[CCSD(T)//ωB97X-D3(BJ)] gas-phase ionizing electron–Nb(O)H₃ collision yielding H + Nb(O)H₂⁺ + 2e with the ion in a rearranged structure (remark: not checked against measurements; some of this molecule's thresholds have a large triples correction; a ground state's spin is unsure): thermochemical threshold energy at 0 K = 10.85 eV